First-principles data

r²SCAN+rVV10 predicts that rhombohedral Ti₅Al₂C₃(0001) with an orthorhombic PtSi(100) overlayer has a work of separation (WoS) of 4.32 J/m^2, a minimum atom–atom distance between film and substrate of 2.39 Å and a Φ(PtSi) − Φ(Ti₅Al₂C₃) of 0.323 eV.